Computed values

According to PBEsol, GaN: GaN with 1 C and 1 O added, and 1 N removed, in charge state +2, structure 1ec238 has an energy relative to the initial configuration of -1.23 eV. According to PBEsol, Si: the Si(001) surface with 2 C and 1 O added, structure 813bdd has an energy relative to the initial configuration of -0.51 eV.